Q: What does r2SCAN give for cubic SrBi3Te4 (#221)?
A: The formation energy from the elements is -0.53 eV per atom.